DFT-r2SCAN predicts that CuAgP (F-43m) has a calculated band gap of 0.0 eV.

DFT-PBEsol predicts that GaAsO3 (R3m) has a mh* (harmonic average over directions) of 1.577 m0, a C11 of 219.1 GPa, a C12 of 125.5 GPa, a C13 of 33.56 GPa and a C33 of 129.7 GPa.